Crystal  Space group  Theory  Remark  Result
Mg2VRh3  P4/mmm  DFT (r2SCAN)  -  energy of formation -0.5 eV/atom
TiGa2  Cmmm  DFT (r2SCAN)  -  field gradient Vzz (Ti) 1.58 ×10²¹ V/m²; field gradient's asymmetry (Ti) 0.65; quadrupole coupling size (Ti) 9.42 MHz; highest NQR line (Ti) 1.93 MHz
Fe6Si6Y  P6/mmm  DFT (r2SCAN)  -  reflectance (450 nm) 45 %; reflectance (550 nm) 50 %; reflectance (633 nm) 49 %; reflectance (650 nm) 49 %
Na4PoSe  P4/mmm  r2SCAN+rVV10  -  volume 30 Å³/atom
B6Ba2MnO12  R-3  r2SCAN+U  -  mean electron mass 0.54 m_e
PRuTi  Pnma  DFT (r2SCAN)  -  unscreened plasma energy of free electrons 2.68 eV; least unscreened plasma energy over polarisations 2.44 eV; lowest plasmon 7.70 eV; sunlight absorbed by an opaque piece 45 %; daylight through a 10 nm film 18 %; width of hyperbolic range 0.00 eV
Ca3Pt4Al7  C2/m  DFT (r2SCAN)  -  mean Bader charge (Ca) 1.37 e; mean Bader charge (Pt) -3.35 e; mean Bader charge (Al) 1.33 e
CuErS2  Pnma  DFT (r2SCAN)  4f levels left out  gap slope with pressure -17.1 meV/GPa; calculated gap slope with log volume 1.37 eV; calculated least direct gap slope with log volume 0.56 eV; hydrostatic bulk modulus 80.3 GPa
AgBaErS3  C2/m  hybrid DFT (HSE06)  4f levels left out  calculated band gap 1.9 eV
C2H8BiGeNS4  P21  r2SCAN+rVV10  -  electron mass within layers 0.90 m_e; electron density of states mass 2.1 m_e; effective density of conduction states at 300 K 7.5e+19 per cm³; distance to the next conduction band 0.67 eV; hole mass 2.3 m_e; hole mass within layers 1.6 m_e
I8In2NaTl  I-4m2  r2SCAN+rVV10  -  volume 47 Å³/atom
Ag2Ba3Zn2  Immm  DFT (r2SCAN)  -  width of hyperbolic range 0.00 eV; mean interband ε2 from 800 to 2500 nm 32
C5H3N3O5  Pna21  r2SCAN+rVV10  -  distance to the next valence band 0.00 eV
AuF  P21/m  r2SCAN+rVV10  -  bulk over shear modulus 2.39; longitudinal sound speed 2.57 km/s; transverse sound speed 1.33 km/s; mean sound speed 1.49 km/s; Debye temperature 181 K; minimum lattice thermal conductivity 0.49 W/(m K)
Cl4Th  I41/a  r2SCAN+rVV10  -  hole mass (in the ab plane) 1.8 m_e; hole mass (along c) 0.44 m_e
Br6SrTbTl  P-31c  r2SCAN+rVV10 shifted to the HSE06 gap  -  refractive index at 589 nm (across c) 1.90; refractive index at 589 nm (along c) 1.88
Hf3TiAl8  R3m  DFT (r2SCAN)  metallic, and in good metals electrons carry most of the heat  bulk over shear modulus 1.19; longitudinal sound speed 6.38 km/s; transverse sound speed 4.02 km/s; mean sound speed 4.42 km/s; Debye temperature 514 K; minimum lattice thermal conductivity 1.2 W/(m K)
I4MgMn  R-3m  r2SCAN+U+rVV10  -  electron density of states mass 2.8 m_e; effective density of conduction states at 300 K 1.2e+20 per cm³; distance to the next conduction band of its spin 0.70 eV; distance to the conduction bottom of the other spin 0.40 eV; hole mass 1.9 m_e; hole density of states mass 3.0 m_e
Hf3Pt4Bi2Sb2  I-42m  DFT (r2SCAN)  -  mean Bader basin volume (Hf) 14.6 Å³; mean Bader basin volume (Pt) 26.7 Å³; mean Bader basin volume (Bi) 29.8 Å³; mean Bader basin volume (Sb) 25.1 Å³
Cu3O6P  Cmc21  DFT (r2SCAN)  -  mean Bader basin volume (Cu) 10.3 Å³; mean Bader basin volume (P) 2.9 Å³; mean Bader basin volume (O) 13.6 Å³
Pt5SnZn2  Pbam  DFT (r2SCAN)  -  electrons per atom (filled shells, Sn 5p) 2.9; band centre from the Fermi level (filled shells, Sn 5p) -4.77 eV
Hf6Sn2Si  P-62m  DFT (r2SCAN)  -  states at the Fermi level per eV per atom of its element (Hf 5d) 0.43; states at the Fermi level per eV per atom of its element (Sn 5s) 0.004; states at the Fermi level per eV per atom of its element (Sn 5p) 0.10; states at the Fermi level per eV per atom of its element (Si 3p) 0.029
Cs4Pm3S8Y  R-3m  r2SCAN+rVV10  -  energy of formation -2.2 eV/atom
AlIn7Sb8  F-43m  GW (G₀W₀@r2SCAN)  -  quasiparticle weight at valence top 0.75; quasiparticle weight at conduction bottom 0.76; calculated band gap with spin-orbit coupling 0.32 eV
BBaIr2Zn2  P4/mmm  DFT (r2SCAN)  -  volume 18 Å³/atom
La2MgP4Pd3  P-4m2  DFT (r2SCAN)  -  field gradient Vzz (La) -1.31 ×10²¹ V/m²; field gradient's asymmetry (La) 0.14; quadrupole coupling size (La) 6.55 MHz; highest NQR line (La) 1.40 MHz; field gradient Vzz (Mg) 0.06 ×10²¹ V/m²; field gradient's asymmetry (Mg) 0.00
CK2LiMnO7P  P21/m  r2SCAN+U  -  quadrupole coupling size (Li) 0.461 MHz; highest NQR line (Li) 0.237 MHz; field gradient Vzz (Mn) -0.95 ×10²¹ V/m²; field gradient's asymmetry (Mn) 0.35; quadrupole coupling size (Mn) 7.59 MHz; highest NQR line (Mn) 2.22 MHz
Br7Cr2Cs2K  I4/mmm  r2SCAN+U+rVV10  -  net moment 0.7 μB/atom
C12H20Ca2CuN6O22  P-1  r2SCAN+rVV10 shifted to the HSE06 gap  -  onset of direct absorption at 1 per μm 4.50 eV; calculated onset above band gap 0.56 eV; onset of direct absorption at 10 per μm 4.85 eV; direct absorption at 589 nm 0.00 per μm; efficiency of an ideal solar cell 0.5 μm thick by direct absorption 0.0 %
Al4Si6Y3  P-3m1  DFT (r2SCAN)  -  states at the Fermi level 0.30 per eV per atom
InO6RuSr2  P21/c  DFT (r2SCAN)  -  electrons per atom (filled shells, In 5s) 0.5; band centre from the valence band top (filled shells, In 5s) -6.21 eV; electrons per atom (filled shells, In 5p) 0.7; band centre from the valence band top (filled shells, In 5p) -4.09 eV; electrons per atom (filled shells, Ru 4d) 5.5; band centre from the valence band top (filled shells, Ru 4d) -4.16 eV
LaPtCuGa5  Imm2  DFT (r2SCAN)  -  plasma frequency 4.42 eV; rms Fermi velocity 6.01 ×10⁵ m/s; resistivity times mean free path 16.4 ×10⁻¹⁶ Ω m²; lowest plasma frequency 3.97 eV; highest plasma frequency 4.78 eV; resistivity times mean free path along best axis 14.5 ×10⁻¹⁶ Ω m²